1. wurtzite-type GaN with zinc substituted on 16.7% and germanium on 16.7% of the cation sites, fully relaxed, single Ga32Zn8Ge8N48 SQS: HSE (remark: the same calculation in r2SCAN+rVV10 missed its lab check) ε∞,⊥ 5.21, ε∞ (E ∥ c) 5.36
2. loss of one H atom from adsorbed CHNH to the Mo(321) surface, leaving CNH* and H*: harmonic transition-state theory on r2SCAN+rVV10//rev-vdW-DF2 (remark: the same calculation in rev-vdW-DF2 missed its lab check on barriers) log10(kf/s⁻¹) at 200 °C 8.4, log10(kf/s⁻¹) at 300 °C 9.3, log10(kf/s⁻¹) at 400 °C 9.9, log10 of the backward rate constant in site⁻¹ s⁻¹ at 300 °C and unit coverages 4.1
3. α-cristobalite SiO2(101) with 4.9 single silanols per nm², gain peak (mostly the O-H stretch of weakly hydrogen-bonded OH bonded to Si) in the infrared difference spectrum (after less before, reacting groups only, field normal to the surface, 20 cm-1 line width) of the step O-H* + Si(nPr)(OMe)3 → O-Si(nPr)(OMe)2* + MeOH, 1.6 nm² cell: r2SCAN+rVV10 (remark: not checked against measurements; the product may have lower forms) IR intensity gain per cell, expressed as a single line of equal peak height 6.2 km/mol
4. C2/m β-Ga2O3 with 4.17% Ce-for-Ga substitution (1.6×10²¹ dopants per cm³), r2SCAN cell dimensions of the dopant-free crystal, periodic neutral dopants on 6-coordinate sites with O ligands, local point group m, spin-orbit effects excluded: r²SCAN (remark: the same calculation in HSE06 missed its lab check; dopant states pin the Fermi level, so the carrier count is an estimate) calculated change in the gap between the host-like VBM and CBM on doping 0.185 eV
5. the gas-phase dissociative ionization e⁻ + GeHEt2 → GeEt2 + H⁺ + 2 e⁻: CCSD(T)//ωB97X-D3(BJ) (remark: not checked against measurements) thermochemical reaction threshold ΔE(0 K) 15.93 eV
6. aqueous [Sn(C3H4N2)(OH)(H2O)]⁺, distorted trigonal pyramidal, singlet, ligand bound by 1 ring N, protonated at ring N; ligand, in any protonation state: imidazole: ωB97M-V/SMD//B3LYP-D4 with no outer waters intrinsic atomic orbital (IAO) charge of the Sn atom 1.14 e, intrinsic atomic orbital charge on the imidazole ligand 0.29 e, IAO partial charge of the OH ligand -0.59 e, IAO charge on the water ligand 0.16 e, charge of the most positive hydrogen atom in the intrinsic atomic orbital basis 0.437 e
7. NiAl (CsCl prototype) with Al replaced by Co at the Σ5 [001](310) STGB, number of solute atoms per unit GB area = 1.29 nm⁻²: LDA + Landauer transport (remark: the same calculation in r2SCAN missed its lab check on pure metals' clean boundaries; the functionals differ widely on the added resistance; what a magnetic solute adds depends strongly on the functional; may not be converged) specific resistance for spin-up electrons 1.10 fΩ m², AR_↓ 1.48 fΩ m²
8. otherwise H-covered Ge(001)-2×1, with its top layer of Si, reaction Cl* + H* → HCl(g) (recombinative desorption) at neighbouring atoms of two dimers in one row (Si-Cl and Si-H), 2.56 nm² cell: r2SCAN+rVV10 (remark: the saddle may be that of another motion) zero-point correction to the activation barrier -0.07 eV
9. MgO(111) pre-hydroxylated to 13.1 bridging OH per nm², with 6.6 HF per nm² subsequently adsorbed, removal of one surface atom as MgF2(g), 0.92 nm^2 surface supercell: r2SCAN+rVV10 (remark: not checked against measurements; a rebuilt layer, which a real surface needn't reach; an upper bound) removal energy at the easiest site found, with any ligands taken from the surface 5.84 eV
10. gas-phase ion-pair formation e⁻ + SiBr(NMe2)3 → Si(NMe2)3⁺ + Br⁻ + e⁻: r2SCAN-D4//ωB97X-D3(BJ) (remark: not checked against measurements) thermochemical reaction threshold ΔE(0 K) 5.94 eV
11. amorphous 1:3:6 indium-gallium-zinc oxide, O atom (bonded to 2 Ga and 1 Zn; 3.01 Å from the defect) at an O vacancy (charge +2; the missing O was bonded to 1 In, 2 Ga and 1 Zn; nearest metals Zn at 2.3 Å, In at 2.6 Å, Ga at 2.8 Å, Ga at 2.9 Å and Ga at 3.1 Å): r²SCAN (remark: not checked against measurements; a learned potential made the glass; without the cell's charged background, about 0.2 eV higher per unit of positive charge; with the core hole its sign may differ) initial-state ΔBE(O 1s) vs. the O mean in the defect-free film -0.21 eV, initial-state O 1s core-level binding energy shift relative to the same atom in the defect-free structure -0.14 eV
12. wurtzite AlN (P63mc), Sb on N's site, in its lowest form at each charge: r²SCAN (remark: not checked against measurements) ε(+/0) − Ev 1.53 eV, shift per unit pressure of the (+1/0) defect level measured from the valence band edge, ET − EV 10 meV/GPa, shift per unit pressure of the (+1/0) trap depth measured from the conduction band edge, EC − ET 32 meV/GPa
13. isolated slab with 4 metal-atom layers built from bulk ferroelectric Pca21 Hf0.5Zr0.5O2 in the (100) orientation, polar axis: c, ordering: alternate Hf/Zr planes, surface substitution: O → 2 F, count on each face: 2 per 26 Å² cell: r2SCAN+rVV10 (remark: not checked against measurements) mean bond length of F bound to 1 cation (at the polarization's negative face) 1.89 Å, mean Bader charge of F bound to 1 cation (at the polarization's negative face) -0.65 e, mean cation–F bond length for 2-coordinate F on the negatively polarized surface 2.10 Å, mean Bader charge qB of fluorine with 2 cation neighbours at the negatively polarised face -0.74 e, mean cation–O bond length for 3-coordinate O on the negatively polarized surface 2.12 Å, mean Bader charge qB of oxygen with 3 cation neighbours at the negatively polarised face -1.33 e
14. Co (P63/mmc), randomly placed P atoms on Co sites, 12.0 per 100 lattice sites, begun with parallel moments: GGA-PBEsol g(EF), electronic density of states per atom at the Fermi level 0.93 states/(eV atom)
15. gas-phase reaction ReF6 + H2O → ReF5(OH) + HF: transition-state theory on ωB97M(2)//PBE0-D3(BJ) (remark: not checked against measurements; spin-orbit coupling is treated only roughly; the barrier from the reactants' complex may be much higher) lg(k′/s⁻¹) at 200 °C and 100 Pa coreactant partial pressure, pseudo-first-order -5.2, lg(k′/s⁻¹) at 300 °C and 100 Pa coreactant partial pressure, pseudo-first-order -3.8, lg(k′/s⁻¹) at 400 °C and 100 Pa coreactant partial pressure, pseudo-first-order -2.9
16. gaseous CF3CH2CH3⁺, doublet, cation of: 1,1,1-trifluoropropane: ωB97X-D3(BJ) zero-point vibrational energy (ZPVE) 2.114 eV